Formula	Symmetry	System	Theory	Remark	Highest phonon wavenumber at q = 0 (without LO–TO splitting) [1/cm]
rhombohedral In₂B₂P₃As	R3m, no. 160	-	LDA	without LO-TO splitting	713
monoclinic Ag-In-Sn compound Ag₁₀InSn	C2/m, no. 12	-	PET-OMat-S (machine-learned potential)	without LO-TO splitting	150
tetragonal Mg-Au-Tl compound Mg₄AuTl	I422, no. 97	-	PET-OMat-S (machine-learned potential)	without LO-TO splitting	246
TiNH	F-43m	+3% shear strain between [001] and [110]	HSE03	without LO-TO splitting	1232